Computed values

Within PBE, RhAgCu₄ (Cm) is found to have a calculated band gap of 0.00 eV.